Calculated properties

[PBEsol] In3Al2P4As (C2): V/N = 23.7 Å3/atom
[v2-sregTM] tetragonal InGa3 (100) surface (I4/mmm), 10.2 Å thick (remark: doubtful): electronic density of states near the Fermi level (within about 0.2 eV) = 0.418 states/eV per atom
[PBEsol] RbTeF6, (11-20) thin film, ~8 Å thick, indexed on the ordered crystal's axes, outermost F replaced by Cl: ⟨d_NN⟩ = 2.221 Å, z_max − z_min of the atomic positions = 7.992 Å, substituent–host nearest-neighbor distance in the film = 2.443 Å
[LDA] monoclinic Sc3Cu4Si4 (C2/m), Al dopant on a Si site (3-fold site), 1 of 12 replaced (remark: doubtful: it includes the strain energy of another functional's geometry): substitution energy E_sub = 1.07 eV
[MS0] monoclinic CdAl4As4S (Cm): strong optical absorption onset E_onset at 10 μm⁻¹ = 3.360 eV, reflectivity R(λ = 589 nm) = 24.97 %, refractive index n (λ = 589 nm) = 2.998, extinction coefficient k at 589 nm = 0.002, refractive index n (λ = 193 nm) = 1.715, extinction coefficient k at 193 nm = 2.532
[HISS] orthorhombic ZrGe3 (001) surface (Cmcm), 7.6 Å thick: calculated band gap E_g = 0.00 eV
[HSE12s+SOC] trigonal NbW2SnS8 (P3m1), neutral S vacancy (site 1 of 8), 36 atoms/cell: electronic density of states near the Fermi level (within about 0.4 eV) = 0.217 states/eV per atom
[r2SCAN] orthorhombic WPt3 (100) surface (Pmmn), 4.5 Å thick: surface energy γ = 1.92 J m⁻²
[PET-OMat-S (machine-learned potential)] beta-SrHN (001) surface, 11.1 Å thick: surface energy γ = 0.35 J m⁻²
[r2SCAN] orthorhombic MgPd6Ag5 (010) surface (Cmmm), 18.0 Å thick: work function φ = 4.72 eV
[r2SCAN+D3(BJ)-ATM] monoclinic SnHfNb2S8 (P2/m), neutral Sn on the Nb site (site 1 of 2), 24 atoms/cell: electronic density of states near the Fermi level (within about 0.4 eV) = 0.372 states/eV per atom
[LDA] tetragonal V2MoRu3 (P4/mmm): electronic density of states near the Fermi level (within about 0.4 eV) = 1.119 states/eV per atom
[v2-sregTM] GeSbTe3, Se substituting for Sb in a sheet, 1 in 8: work function φ = 4.97 eV
[r2SCAN] tetragonal VCr2 (001) surface (I4/mmm), 8.6 Å thick (remark: doubtful): magnetization M = 0.70 Bohr magnetons per atom
[r2SCAN+rVV10] monoclinic Ba2CoSi2O7, neutral Ba vacancy, 24 atoms/cell (remark: doubtful): calculated largest spacing between adjacent energy levels near the Fermi level = 1.873 eV
[vdW-DF] rhombohedral Sr2IrZn (11-20) surface (R3m), 19.5 Å thick: work function φ = 2.01 eV